LAK gives LiMgPdSb (F-43m) (r2SCAN structure) (remark: the lattice has imaginary phonons at 295 K in one or more functionals) a mean Fermi velocity v_F of 6.56 ×10⁵ m/s.

r2SCAN predicts that polarite (Pd2PbBi) (relaxed using the r2SCAN functional, b the shortest axis and c the longest) has a mean Fermi velocity v_F of 6.32 ×10⁵ m/s.

LAK predicts that Hf9Ni11 (I4/m, #87) (after r2SCAN structural relaxation) has a mean Fermi velocity v_F of 2.87 ×10⁵ m/s.

PBEsol predicts that LaRu3Si2 (P6/mmm, #191) (after r2SCAN structural relaxation) has a mean Fermi velocity v_F of 3.72 ×10⁵ m/s.

HSE06 gives TaRuP (Pnma) (r2SCAN structure, axes b < a < c) a mean Fermi velocity v_F of 4.15 ×10⁵ m/s.

PBEsol predicts that Cs5Cd2Tl11 (Amm2, #38) (geometry optimized at the r²SCAN level, axis convention a < c < b) has a mean Fermi velocity v_F of 5.91 ×10⁵ m/s.

r2SCAN + spin-orbit coupling gives ZrRu3C (Pm-3m, #221) (after r2SCAN structural relaxation) a mean Fermi velocity v_F of 5.82 ×10⁵ m/s.

HSE06 predicts that Ti3Pd5 (P4/mmm, #123) (after r2SCAN structural relaxation) (remark: the lattice has imaginary phonons at 295 K in one or more functionals) has a mean Fermi velocity v_F of 5.15 ×10⁵ m/s.